Calculated properties

Calculations on Ti3HfCu2 [P4/mmm] with PBEsol yield an intraband plasma energy for polarisation parallel to the c axis of 2.778 eV, a directionally averaged resistivity–mean free path product of 12.40 10⁻¹⁶ Ω m², a ρ_0λ within the basal plane of 10.47 10⁻¹⁶ Ω m², a ρ_0λ along c of 19.66 10⁻¹⁶ Ω m², a Poisson's ratio ν_H in the Hill approximation of 0.333 and a longitudinal sound velocity v_l (polycrystalline) of 4.945 km/s.
With PET-OMat-S (machine-learned potential), we obtain for AgPt2Ga [I4/mmm] (remark: doubtful: the cell is unstable against strain in DFT) an elastic constant C11 of 167.5 GPa, an elastic constant C12 of 192.9 GPa, an elastic constant C13 of 145.2 GPa, an elastic constant C33 of 205.2 GPa and an elastic constant C44 of 44.61 GPa.
Calculations on Ti2WCu6 [P6/mmm] with optB88-vdW yield a near-Fermi-level density of states (DOS, window half-width ≈ 0.2 eV) of 0.400 states/eV per atom.
With rMS-RPBEl, we obtain for PdPtSn2 [Pmn21] an average volume per atom of 19 Å3/atom.
With PET-MAD-S 1.6 (machine-learned potential), we obtain for α-tin (biaxially strained by +3% in the (001) plane) a direction-averaged lattice contribution to the thermal conductivity at 300 K of 16.17 W/m·K, a lattice thermal conductivity κ_⊥ (normal to c) at 300 K of 16.93 W/m·K, a κ_ph ∥ c at 300 K of 14.66 W/m·K and a κ_l,avg (300 K, no isotope scattering) of 17.02 W/m·K. In the lab, unstrained Sn (I41/amd) shows a thermal conductivity of 0.666 W/(cm K), or 66.6 W/(m K) (300 K, high-purity), a thermal conductivity of 74 W/(m K) (in the basal plane, 300 K) and a thermal conductivity of 51.8 W/(m K) (single crystal, along c, 298 K).
With PBEsol, we obtain for Cd4HgZnTe6 [P3m1] a B_0 of 42 GPa.
Calculations on Rb2SrMgBi2 [P-4m2] with LDA yield an effective mass of electrons of 0.08 mₑ.
With MACE-MPA-0 (machine-learned potential), we obtain for Ta3NbNi2 [Amm2] a ΔH_f of -0.1 eV per atom.
Calculations on AgCr2BiBr8 [I422] with r2SCAN (remark: not the ground state) yield an average volume per atom of 28 Å3/atom.
Calculations on Au4In2Sn3BiSb2 [I-42m] with LDA yield a near-Fermi-level density of states (DOS, window half-width ≈ 0.4 eV) of 0.415 states/eV per atom.
Calculations on aluminum arsenate [P21] with r2SCAN (remark: without LO-TO splitting) yield a highest phonon wavenumber at q = 0 (without LO–TO splitting) of 1107 1/cm.
With PBEsol, we obtain for SrCu2SiS3Se [P1] a theoretical smallest valence-to-conduction band gap at the same k-point of 1.550 eV.
With PBEsol, we obtain for In3PAs2 [Imm2] a Voigt–Reuss–Hill shear modulus of 28.02 GPa, a Young's modulus E in the Hill approximation of 72.56 GPa, a Poisson's ratio ν_H in the Hill approximation of 0.295, a H_V (empirical estimate) of 4.231 GPa, a longitudinal sound velocity v_l (polycrystalline) of 4.247 km/s and a transverse elastic wave velocity in the polycrystal of 2.291 km/s.
With r2SCAN, we obtain for K2Sr2AsP [P-4m2] (at the lattice parameters of K2Ba2AsP) an ε(0) of 10.
Calculations on Li6NO5I [F-43m] with SevenNet-l3i5 (machine-learned potential) yield a longitudinal sound velocity v_l (polycrystalline) of 5.697 km/s, a transverse elastic wave velocity in the polycrystal of 3.291 km/s and a Θ_D (elastic) of 482.9 K.
Calculations on Cs2KAu3Br6 [C2/m] with HSE06 yield an average volume per atom of 54 Å3/atom.
Calculations on In2GaAlSb3As [P1] with PET-OMat-S+D3(BJ) (machine-learned potential) yield an average volume per atom of 30 Å3/atom.
With HSE06, we obtain for rock-salt indium monoselenide [Fm-3m] (biaxially strained by +2.25% in the (001) plane) a near-Fermi-level density of states (DOS, window half-width ≈ 0.2 eV) of 0.390 states/eV per atom, a ⟨v_F⟩ of 9.528 10⁵ m/s, an energy relative to the unstrained structure of 3.051 meV per atom and an average in-plane stress (tensile positive) of 0.875 GPa.
With WC, we obtain for Al4N2AsSb [Pmm2] a near-Fermi-level density of states (DOS, window half-width ≈ 0.4 eV) of 0.196 states/eV per atom.
Calculations on RbNaSn2Cl6 [R3] with SG4 (remark: doubtful) yield an ε_∞ (isotropic average) of 3.246, a direction-averaged n(0) of 1.802 and a refractive index difference n_e − n_o of -0.033.
With r²SCAN+D4, we obtain for CuZnGaSe3 [Cm] (remark: doubtful: it includes the strain energy of another functional's geometry) a ΔH_f of -0.6 eV per atom.
With HSE06, we obtain for WAl3 [Pm-3m] (remark: without LO-TO splitting) a highest phonon wavenumber at q = 0 (without LO–TO splitting) of 353 1/cm.
Calculations on Sn4Zn2S3Se3 [P3m1] with GAM (remark: doubtful) yield an ε_∞ (isotropic average) of 6.299 and a direction-averaged n(0) of 2.510.
Calculations on Y2Sc6C [Fm-3m] (at the lattice parameters of Y2Sc6O) with PBEsol yield a bulk resistivity at room temperature of 93 uOhm cm.
Calculations on AlZnSn [P63mc] with PET-MAD-S 1.6 (machine-learned potential) yield a ΔH_f of 0.2 eV per atom.
Calculations on PdCuAl2 [P4/mmm] with WC yield a near-Fermi-level density of states (DOS, window half-width ≈ 0.2 eV) of 0.211 states/eV per atom and a ⟨v_F⟩ of 10.95 10⁵ m/s.
Calculations on Ta2Nb4Mo3W3 [I4/mmm] with AM05 yield a near-Fermi-level density of states (DOS, window half-width ≈ 0.4 eV) of 0.715 states/eV per atom and an enthalpy of mixing ΔH_mix from the P4/mmm end members TaNb2Mo3 and TaNb2W3 of 0.680 meV per atom.
With PBEsol, we obtain for MgCd2O3 [P-3m1] (biaxially strained by +1.5% in the (0001) plane) (remark: without LO-TO splitting) a highest phonon wavenumber at q = 0 (without LO–TO splitting) of 483 1/cm.
Calculations on FrCs3Br4 [Cmmm] (-0.75% biaxial strain in the (010) plane) with r²SCAN+D3(BJ)-ATM yield a theoretical smallest valence-to-conduction band gap at the same k-point of 4.827 eV.
With PET-MAD-S 1.6 (machine-learned potential), we obtain for Cd2SnGeN4 [I-4] a ΔH_f of 0.0 eV per atom.
With r2SCAN, we obtain for Sb6O8S [R-3] an ε_∞ (isotropic average) of 6.496 and a direction-averaged n(0) of 2.549.
Calculations on In2BiSbS2 [Cm] with r²SCAN+rVV10 yield an average volume per atom of 30 Å3/atom.